DFT results

A Ga atom (with a share of the trapped electrons; neighbours O at 1.91, 1.93 and 2.00 Å; nearest metal Zn at 2.47 Å; 1.42 Å from the defect) at an O vacancy (charge 0; the missing O was bonded to 1 Ga and 3 Zn; nearest metals Ga at 1.4 Å, Zn at 2.0 Å, Zn at 2.4 Å, Zn at 2.5 Å and Ga at 3.4 Å) in amorphous Ga-Zn mixed oxide with a molar Ga-to-Zn ratio of 1:2 was studied in LAK on r2SCAN geometries (remark: such values missed their lab check; a learned potential made the glass; includes a lasting rearrangement of the glass), where its nuclear quadrupole coupling constant C_Q of ⁷¹Ga equals -28.3 MHz and its EFG tensor asymmetry equals 0.64.
Within DD-RSH-CAM, the Pt_B defect in cubic boron arsenide [#216] is found to have a highest stable defect charge state of 1 e and a lowest stable defect charge state of -1 e.
CH2C* dissociation into CH2* and C* on the Co/Si-terminated CoSi2(110) surface was studied in harmonic transition-state theory on RPBE//rev-vdW-DF2, where its log10 of the forward rate constant in s⁻¹ at 200 °C equals -3.5, its log10 of the forward rate constant in s⁻¹ at 300 °C equals -0.6, its log10 of the forward rate constant in s⁻¹ at 400 °C equals 1.5 and its log₁₀(k_−1/s⁻¹), reverse step, per site with θ = 1 for each reacting adsorbate, T = 300 °C equals 0.5.
Within r2SCAN+rVV10, the reaction Ti-O + HCl → Ti-Cl + H-O of one molecule with one Ti-O bond in TiO2 with an amorphous structure (at one 2.02 Å bond picked as typical, with the attacked Ti bonded to 6 O, and the leaving O to 3 Ti at angles of 101° and 138° to the bond) (remark: a learned potential made the glass; other bonds change too; the molecule splits at another bond first; the attacked bond doesn't fully break) is found to have a zero-point vibrational energy correction to the reaction energy (isolated molecule and bare glass as reactants) of 0.16 eV.
Within r2SCAN on HSE06 geometries, the (V_O–Ti_Zr) defect complex in baddeleyite (zirconia) (charge 0, spin 1, on the O site with 3 Zr at a mean 2.09 Å, about C1 symmetry, nucleus: Ti with 6 O at 2.04 to 2.28 Å, part of the defect and with the most spin) (remark: transition-metal guests' couplings missed their lab check; the orbital term is left out, and may be large; in a test radical the isotropic part was over 25% off the all-electron value) is found to have an axial component of the ⁴⁷Ti hyperfine tensor, (A∥ − a_iso)/2 of 7.17 MHz.
An O atom (bonded to 2 In and 2 Ga; 3.05 Å from the defect) at interstitial H (charge -1; as a hydroxyl; nearest metals Ga at 2.4 Å, Ga at 2.7 Å, In at 2.7 Å, Ga at 2.8 Å and In at 3.2 Å) in amorphous In-Ga mixed oxide with a molar In-to-Ga ratio of 1:5 was studied in r²SCAN (remark: not checked against measurements; a learned potential made the glass; it may ionize in a larger cell; metals trap two of the electrons, and in HSE06 such forms are almost never as stable as charge +1; without the cell's charged background, about 0.2 eV higher per unit of positive charge; with the core hole its sign may differ), where its initial-state O 1s core-level shift (CLS) from the mean O binding energy in the defect-free film equals 0.22 eV and its defect-induced initial-state shift in the O 1s binding energy of the same atom equals -0.42 eV.
The reaction Ge-O-H* + SiCl4 → Ge-O-SiCl3* + HCl (next cycle's ligand exchange; following O-H* + GeCl4 → O-GeCl3* + HCl and then O-GeCl3* + H2O → O-GeCl2(OH)* + HCl and then O-GeCl2(OH)* + H2O → O-GeCl(OH)2* + HCl and then O-GeCl(OH)2* + H2O → O-Ge(OH)3* + HCl; the grafted Ge is bonded to one O of the surface) on α-cristobalite SiO2(101) with 4.9 single silanols per nm² (1.63 nm² cell) was studied in RPBE//r2SCAN+rVV10 (remark: r2SCAN+rVV10 missed its lab check on barriers; a lower path may exist), where its reaction barrier with respect to the adsorbed initial state equals 1.04 eV, its energy of the transition state with respect to the infinitely separated reactants equals 1.29 eV, its back-reaction barrier from the surface-bound products equals 1.19 eV and its overall ΔE‡ including the desorption step (greatest rise from any state to any that follows it) equals 1.29 eV.
Vacancy-mediated K diffusion in vanadium nitride (VN) [#187] (on V's site, paired with a vacancy of V, rich limits set by the pure elements or spontaneous vacancies, ignoring other compounds) was studied in PBEsol on r2SCAN geometries (remark: the same calculation in r2SCAN missed its lab check; a structure wasn't relaxed in its final electronic state; diffusion in real samples may be far faster), where its diffusion activation energy at the equilibrium vacancy concentration under V-rich conditions equals 6.69 eV and its diffusion activation energy at the equilibrium vacancy concentration under N-rich conditions equals 3.93 eV.
Within HSE06, Sc on Hf's site next to Ta on Hf's site in HfZrO4 [Pc] (polar orthorhombic phase, Hf and Zr in alternate (001) planes, charge -1, spin 1/2, about C1 symmetry, nucleus: Ta with 7 O at 2.04 to 2.28 Å, part of the defect and with the most spin) (remark: transition-metal guests' couplings missed their lab check; much of the isotropic part may be the PAW potential's error; the PAW potential made test molecules' isotropic parts too large; the orbital term is left out, and may be large; the isotropic part lacks core polarization; in a test radical the isotropic part was over 25% off the all-electron value) is found to have an isotropic part a_iso of the ¹⁸¹Ta hyperfine tensor of -466 MHz.
A Ga atom (neighbours O at 1.82, 1.85 and 1.85 Å; H at 1.67 Å; nearest metal Ga at 2.98 Å; 1.67 Å from the defect) at an O vacancy holding one H (charge +1; as H on metal; the missing O was bonded to 3 Ga; nearest metals Ga at 1.8 Å, Ga at 1.8 Å, Ga at 3.3 Å, Ga at 3.4 Å and Ga at 3.4 Å) in amorphous In-Ga-Zn oxide (In:Ga:Zn = 1:3:2) was studied in HSE06 ΔSCF on r2SCAN geometries (remark: not checked against measurements; a learned potential made the glass; without the cell's charged background, about 0.2 eV higher per unit of positive charge), where its EB(Ga 2p) − ⟨EB(Ga 2p, defect-free film)⟩ equals 0.67 eV.
Within LDA on r2SCAN+rVV10 geometries, an orthorhombic (Pca2_1) Hf0.5Zr0.5O2(111) ferroelectric capacitor with Ru(0001) electrodes at zero bias (6 cation planes thick, ordered alloy, hcp Ru strained to fit the film, abrupt single-domain model, polarization counted from cubic fluorite, with Sn in place of all the outermost cations at its top interface, polarized away from the top interface) (remark: the same calculation in HSE06 missed its lab check; the film became distorted at an interface) is found to have an electron barrier Φe at the interface with negative bound polarization charge of 2.15 eV, an electron injection barrier at the electrode to which the polarization points of 1.77 eV, a hole Schottky barrier height with polarization pointing away from the interface of 1.76 eV and a hole barrier height for polarization directed toward the interface of 2.14 eV.
the dissociation of adsorbed PF into adsorbed F and P on Al-terminated NiAl(100) was studied in RPBE//rev-vdW-DF2 (remark: not checked against measurements), where its ΔE_rxn (species adsorbed separately) equals -1.83 eV.
The reaction H* + H* → H2(g) (recombinative desorption) at two bonded surface atoms (Ga-H and Sb-H) on otherwise bare GaSb(110) (1.58 nm² cell) was studied in r2SCAN+rVV10 (remark: this method missed its lab check on barriers), where its reaction barrier equals 1.13 eV and its reverse barrier height with respect to the products in their adsorbed state equals 1.22 eV.
The N_i defect in monoclinic gallium oxide (neutral, 1 unpaired electron, 1e20 defects/cm³) was studied in HSE06 (partly with r2SCAN force constants) + T-matrix and Boltzmann transport (remark: the same calculation in r2SCAN missed its lab check; leaves out scattering by the defect's spin or reorientation; the longest shear waves are probably too slow), where its average phonon-defect scattering rate at 1 THz due to force-constant changes only equals 0.23 ns⁻¹.
Within HSE06 on r2SCAN geometries, a Ga atom (bonded to 4 O; to 5 O without the defect; 2.45 Å from the defect) at an O vacancy (charge 0; the missing O was bonded to 3 Ga; nearest metals Ga at 1.5 Å, Ga at 1.5 Å, Ga at 2.4 Å, Ga at 3.0 Å and Ga at 3.0 Å) in amorphous In-Ga mixed oxide with a molar In-to-Ga ratio of 1:2 (remark: such values missed their lab check; a learned potential made the glass) is found to have a nuclear quadrupole coupling constant C_Q of ⁷¹Ga of 24.2 MHz.
the 4H polytype of SiC (P6₃mc) in which lead occupies 1.56% of the silicon sites (7.6×10²⁰ dopants per cm³) (periodic array of neutral dopants, site beside 4 C (hexagonal), at the undoped r2SCAN lattice, site symmetry 3m, no spin-orbit coupling) was studied in HSE06 on r2SCAN geometries (remark: not checked against measurements; another form is close in energy, and other methods may prefer it), where its dopant-induced VB edge shift (host-core reference) equals 0.028 eV, its remaining spectral weight at the top of the valence band equals 90 %, its VBM weight on Pb equals 2.8 %, its EC(doped) − EC(undoped) with the host cores aligned equals 0.011 eV, its fraction of spectral weight preserved at the conduction band edge equals 91 % and its Pb-projected weight of the conduction-band edge equals 1.0 %.